Calculated properties

## lone Mo ad-atom on Ag(110)
transition-state theory on PBEsol with r²SCAN+rVV10's prefactor results
remark: the same calculation in r2SCAN+rVV10 missed its lab check on barriers; the adatom is metastable, as it's lower once it enters or rearranges the surface
site-to-site jump frequency per path along the second-easiest direction at 25 °C: 5e-11 s⁻¹
site-to-site jump frequency per path along the second-easiest direction at 100 °C: 1.9e-06 s⁻¹
site-to-site jump frequency per path along the second-easiest direction at 250 °C: 0.32 s⁻¹
site-to-site jump frequency per path along the second-easiest direction at 400 °C: 260 s⁻¹

## isolated Mo adatom on strained Cu(110) (in-plane εxx = εyy = −3%)
transition-state theory on r²SCAN+rVV10 results
remark: not checked against measurements; the adatom is metastable, as it's lower once it enters or rearranges the surface; the adatom is partly embedded, or the surface buckles under it
site-to-site jump frequency per path along the second-easiest direction at 25 °C: 4.8e-09 s⁻¹
site-to-site jump frequency per path along the second-easiest direction at 100 °C: 8.7e-05 s⁻¹
site-to-site jump frequency per path along the second-easiest direction at 250 °C: 6.3 s⁻¹
site-to-site jump frequency per path along the second-easiest direction at 400 °C: 3100 s⁻¹

## lone Cu ad-atom on Al(110)
transition-state theory on RPBE with r²SCAN+rVV10's prefactor results
remark: the same calculation in r2SCAN+rVV10 missed its lab check on barriers; the adatom is metastable, as it's lower once it enters or rearranges the surface
site-to-site jump frequency per path along the second-easiest direction at 25 °C: 1.4e-05 s⁻¹
site-to-site jump frequency per path along the second-easiest direction at 100 °C: 0.045 s⁻¹
site-to-site jump frequency per path along the second-easiest direction at 250 °C: 460 s⁻¹
site-to-site jump frequency per path along the second-easiest direction at 400 °C: 77000 s⁻¹

## a single Au adatom on bare β-Mo2N(001)
transition-state theory on rev-vdW-DF2 results
remark: the same calculation in r2SCAN+rVV10 missed its lab check on barriers
site-to-site jump frequency per path along the second-easiest direction at 25 °C: 6.9e-05 s⁻¹
site-to-site jump frequency per path along the second-easiest direction at 100 °C: 0.15 s⁻¹
site-to-site jump frequency per path along the second-easiest direction at 250 °C: 1000 s⁻¹
site-to-site jump frequency per path along the second-easiest direction at 400 °C: 130000 s⁻¹

## single Cu adatom on bare α-quartz SiO2(0001), closed by siloxane bridges
transition-state theory on PBEsol results
remark: the same calculation in r2SCAN+rVV10 missed its lab check on barriers; the search for paths was incomplete; the prefactor is assumed, and may be tenfold off; only a scale, as the barrier is under 3 kT
site-to-site jump frequency per path along the second-easiest direction at 25 °C: 5.8e+11 s⁻¹
site-to-site jump frequency per path along the second-easiest direction at 100 °C: 1.2e+12 s⁻¹
site-to-site jump frequency per path along the second-easiest direction at 250 °C: 2.8e+12 s⁻¹
site-to-site jump frequency per path along the second-easiest direction at 400 °C: 4.9e+12 s⁻¹

## lone Rh ad-atom on Mo(100)
transition-state theory on r²SCAN+rVV10 with PBEsol's prefactor results
remark: this method missed its lab check on barriers; the slab's magnetism may be an artefact
site-to-site jump frequency per path along the second-easiest direction at 25 °C: 0.00014 s⁻¹
site-to-site jump frequency per path along the second-easiest direction at 100 °C: 0.25 s⁻¹
site-to-site jump frequency per path along the second-easiest direction at 250 °C: 1300 s⁻¹
site-to-site jump frequency per path along the second-easiest direction at 400 °C: 150000 s⁻¹

## single Cu atom adsorbed on clean RuO2(110)
transition-state theory on RPBE with rev-vdW-DF2's prefactor results
remark: the same calculation in r2SCAN+rVV10 missed its lab check on barriers; the slab's magnetism may be an artefact
site-to-site jump frequency per path along the second-easiest direction at 25 °C: 3.4 s⁻¹
site-to-site jump frequency per path along the second-easiest direction at 100 °C: 960 s⁻¹
site-to-site jump frequency per path along the second-easiest direction at 250 °C: 600000 s⁻¹
site-to-site jump frequency per path along the second-easiest direction at 400 °C: 2.1e+07 s⁻¹

## lone Ni atom adsorbed on H-covered Si(100)-2×1 (two H per dimer, one on each Si atom)
transition-state theory on rev-vdW-DF2 with r²SCAN+rVV10's prefactor results
remark: the same calculation in r2SCAN+rVV10 missed its lab check on barriers; the adatom is metastable, as it's lower once it enters or rearranges the surface; it lies within the top layers, so is no ordinary adatom
site-to-site jump frequency per path along the second-easiest direction at 25 °C: 1.2e-10 s⁻¹
site-to-site jump frequency per path along the second-easiest direction at 100 °C: 4.4e-06 s⁻¹
site-to-site jump frequency per path along the second-easiest direction at 250 °C: 0.72 s⁻¹
site-to-site jump frequency per path along the second-easiest direction at 400 °C: 550 s⁻¹

## a single Ir adatom on bare NiSi(010), in the setting Pnma, whose b is the shortest axis
transition-state theory on r²SCAN+rVV10 results
remark: this method missed its lab check on barriers; the adatom is metastable, as it's lower once it enters or rearranges the surface; probably depends on the cell's size; the thin slab distorts; the surface is metastable, as it has a lower form
site-to-site jump frequency per path along the second-easiest direction at 25 °C: 4.1e-41 s⁻¹
site-to-site jump frequency per path along the second-easiest direction at 100 °C: 1.8e-30 s⁻¹
site-to-site jump frequency per path along the second-easiest direction at 250 °C: 2.5e-18 s⁻¹
site-to-site jump frequency per path along the second-easiest direction at 400 °C: 1.4e-11 s⁻¹